AsB3O6 [C2], +3% uniaxial strain along [001] by GGA-PBEsol -> computed band gap Eg 4.33 eV
YAlN2 [I41/amd] by MS2 -> computed band gap Eg 1.35 eV
CuPS2 [Pnma] by HSE06 hybrid DFT (remark: doubtful: the step to a band edge, which was taken from another method's bands, may not hold here) -> computed band gap Eg 1.05 eV
Ga2NP [Pm] by PBE+D3 -> computed band gap Eg 0.00 eV